Q: What does optB88-vdW//rev-vdW-DF2 give for the splitting of CH3CH(CH3)NC(CH2)NCH(CH3)CH3* into CH3CH(CH3)NCCH2* and CH3CH(CH3)N* on the CoSi2(111) surface with silicon as the outermost layer (remark: not checked against measurements)?
A: The reaction energy relative to isolated adsorbed species, without coadsorbate interactions is -0.02 eV.

Task: estimate the RPBE//rev-vdW-DF2 result for the reaction NH3* + O* → NH2* + OH* on Ni/Si-terminated NiSi(010) (axes b < a < c) (remark: not checked against measurements).
Answer: reaction energy relative to isolated adsorbed species, without coadsorbate interactions 0.16 eV

Task: estimate the optB88-vdW//rev-vdW-DF2 result for *SiCl2F2 → *SiCl2F + *F on Mo5Si3(110) (Si-terminated) (remark: not checked against measurements).
Answer: reaction energy relative to isolated adsorbed species, without coadsorbate interactions -0.54 eV

Task: estimate the optB88-vdW//r2SCAN+rVV10 result for the reaction O-H* + HfCp2Cl2 → O-Hf(C5H5)Cl2* + CpH (HfCp2Cl2 = dichlorobis(cyclopentadienyl)hafnium) on amorphous SiO2 film surface with an areal OH density of 4.1/nm² (supercell area of 1.45 nm²) (remark: not checked against measurements; includes a surface proton's move; one patch of a glass that a learned potential made; the slab has a lower form).
Answer: reaction energy from the separated reactants to the adsorbed products -1.39 eV, E(separated products) − E(separated reactants) -0.88 eV and reaction energy for desorption of the gaseous product 0.51 eV